rev-vdW-DF2//r²SCAN+rVV10 gives iPrOH adsorbed on amorphous SiO2 with 4.1 OH per nm² (undissociated, 0.69 molecules/nm²) (remark: the same calculation in r2SCAN+rVV10 missed its lab check; one small patch, and a learned potential made the glass; the surface is metastable, as it has a lower form) an adsorption energy (negative if bound) of -1.05 eV. r²SCAN+rVV10//rev-vdW-DF2 gives surface-bound Mo(C6H6)2 on (10-11)-oriented hexagonal MoSi2 with silicon termination (remark: the same calculation in rev-vdW-DF2 missed its lab check) an adsorption energy (negative if bound) of -1.40 eV and a formation energy (against Mo(s), CH4(g) and H2(g)) of 14.62 eV. RPBE-D3//r²SCAN+rVV10 gives GeH4 adsorbed on fluorinated monoclinic HfO2(001), with 7.6 bridging F per nm² (coverage 0.95 per nm², intact) (remark: not checked against measurements; one of several forms of this termination; the surface is metastable, as it has a lower form) an adsorption energy (negative if bound) of -0.34 eV. rev-vdW-DF2 predicts that H2 adsorbed on Ru(10-15) precovered with 2.4 (EtCp) per nm² (1.69 nm² cell) (remark: this method missed its lab check on clean surfaces; it may split as it lands) has an adsorption energy (negative if bound) of -0.28 eV. ωB97M-V//r²SCAN+rVV10 gives adsorbed Cl2 on clean GaN(10-10) (undissociated, 1.01 molecules/nm²) (remark: not checked against measurements; at best metastable, as a reacted form is lower in r2SCAN+rVV10) an adsorption energy (negative if bound) of -0.34 eV. vdW-DF2 gives Re(0001) with adsorbed AlCl3 and no other surface species or termination layer (undissociated, 0.95 molecules/nm²) (remark: the same calculation in r2SCAN+rVV10 missed its lab check; counts from the monomer, though the vapour can be largely dimers) an adsorption energy (negative if bound) of -1.40 eV. r²SCAN+rVV10//rev-vdW-DF2 gives SiCl3N(C(CH3)(NCH(CH3)2))(CH(CH3)2)(ad) on the (111) face of NiSi ending in a mixed Ni–Si layer (remark: the same calculation in rev-vdW-DF2 missed its lab check; a lower, chelated state may have been missed) an adsorption energy (negative if bound) of -1.20 eV and a formation energy (against CH4(g), NH3(g), SiH4(g), HCl(g) and H2(g)) of 3.30 eV. HSE06-D3//r²SCAN+rVV10 gives W(CO)6 adsorbed on β-Si3N4(0001) with 6.0 F and 6.0 NH per nm² (coverage 0.67 per nm², intact) (remark: not checked against measurements) an adsorption energy (negative if bound) of -0.60 eV. ωB97M-V//r²SCAN+rVV10 predicts that SiH3Cl on mono-H-terminated Si(100)-(2×1), both dimer atoms carrying one H each (undissociated, 0.85 molecules/nm²) (remark: not checked against measurements) has an adsorption energy (negative if bound) of -0.34 eV. RPBE-D3//r²SCAN+rVV10 predicts that HNMe2 adsorbed on hydroxylated anatase TiO2(001), with 4.7 terminal OH per nm² (undissociated, 0.78 molecules/nm²) (remark: not checked against measurements; the real surface's reconstruction is left out; at best metastable, as a reacted form is lower in r2SCAN+rVV10) has an adsorption energy (negative if bound) of -1.03 eV. RPA@PBEsol//r²SCAN+rVV10 predicts that HCl adsorbed on the fluorinated wurtzite ZnO(10-10) surface with a surface F density of 11.9 nm⁻² (undissociated, 0.75 molecules/nm²) (remark: not checked against measurements; the surface is metastable, as it has a lower form; at best metastable, as a reacted form is lower in r2SCAN+rVV10) has an adsorption energy (negative if bound) of -0.20 eV. rev-vdW-DF2//r²SCAN+rVV10 predicts that atomic Cl adsorbed on hydroxylated bixbyite In2O3(111), with 3.4 bridging OH per nm² (coverage of 0.56 nm⁻²) (remark: not checked against measurements; a self-trapped state could be lower; the gap nearly closes, so it's sensitive to the cell and method) has an adsorption energy (negative if bound) of -1.54 eV and an adsorption energy (against half a free Cl2 molecule) of -0.13 eV. ωB97M-V//r²SCAN+rVV10 predicts that adsorbed Mo(CO)6 on clean Cu2O(111) (undissociated, 0.81 molecules/nm²) (remark: not checked against measurements; partly dissociated, with a bond stretched by over 18%; a bond of the surface opens) has an adsorption energy (negative if bound) of -0.72 eV. RPBE//rev-vdW-DF2 gives CH3 adsorbed on Mo(110) precovered with 2.7 CH2CHCH2 per nm² (1.12 nm² cell) (remark: the same calculation in rev-vdW-DF2 missed its lab check on clean surfaces) an adsorption energy (negative if bound) of -1.75 eV and a change in adsorption energy from the clean surface (positive if weaker) of 0.29 eV. optB88-vdW//rev-vdW-DF2 gives C2H2* on O-precovered Rh(111), 11.9 O nm⁻² (slab area 1.01 × 10⁻¹⁴ cm² per cell) (remark: the same calculation in rev-vdW-DF2 missed its lab check on clean surfaces; the layer rearranges into a higher form than its reference, and a lower one may exist) an adsorption energy (negative if bound) of -1.47 eV and a change in adsorption energy from the clean surface (positive if weaker) of 1.25 eV. optB88-vdW//rev-vdW-DF2 gives Al(N(CH3)2)(CH3)2* on Al-terminated Al3Ti(110) (remark: the same calculation in rev-vdW-DF2 missed its lab check; some starts fell apart, so it may be short-lived) an adsorption energy (negative if bound) of -1.68 eV and a formation energy (against Al(s), CH4(g), NH3(g) and H2(g)) of 0.92 eV. r²SCAN+rVV10//rev-vdW-DF2 gives the SiHBr3/TiSi(210) adsorption system (Si-terminated surface, crystal axes chosen so that b < c < a) (remark: the same calculation in rev-vdW-DF2 missed its lab check; some starts fell apart, so it may be short-lived) an adsorption energy (negative if bound) of -1.73 eV and a formation energy (against HBr(g), SiH4(g) and H2(g)) of -4.14 eV. optB88-vdW//rev-vdW-DF2 predicts that IrF4 on Ir(111) (remark: the same calculation in rev-vdW-DF2 missed its lab check) has an adsorption energy (negative if bound) of -2.75 eV and a formation energy (against Ir(s), HF(g) and H2(g)) of 1.69 eV. r²SCAN+rVV10//rev-vdW-DF2 gives BH2N(C(CH3)(NCH3))(CH3)(ad) on the copper (111) crystal face (remark: the same calculation in rev-vdW-DF2 missed its lab check) an adsorption energy (negative if bound) of -1.73 eV and a formation energy (against BH3(g), NH3(g), CH4(g) and H2(g)) of 2.05 eV. RPA@PBEsol//r²SCAN+rVV10 predicts that a freestanding MoS2 monolayer with adsorbed RuO4 (undissociated, 0.72 molecules/nm²) (remark: not checked against measurements) has an adsorption energy (negative if bound) of -0.29 eV. HSE06-D3//r²SCAN+rVV10 gives SiH4 on 4H-SiC(000-1) terminated by one H atom per surface C atom (undissociated, 1.02 molecules/nm²) (remark: not checked against measurements) an adsorption energy (negative if bound) of -0.25 eV. rev-vdW-DF2//r²SCAN+rVV10 gives HNMe2 adsorbed on amorphous Al2O3 with 7.2 OH per nm² (undissociated, 0.90 molecules/nm²) (remark: not checked against measurements; one small patch, and a learned potential made the glass; the surface is metastable, as it has a lower form) an adsorption energy (negative if bound) of -1.38 eV. rev-vdW-DF2 gives SiCl3N(CH3)2 on the Si-terminated IrSi(011) surface (axes b < a < c) (remark: this method missed its lab check) an adsorption energy (negative if bound) of -1.07 eV and a formation energy (against CH4(g), NH3(g), SiH4(g), HCl(g) and H2(g)) of -2.15 eV. r²SCAN+rVV10 predicts that Ru(acac)3 on clean Co(0001) (undissociated, 0.68 molecules/nm²) (remark: this method missed its lab check) has an adsorption energy (negative if bound) of -2.34 eV.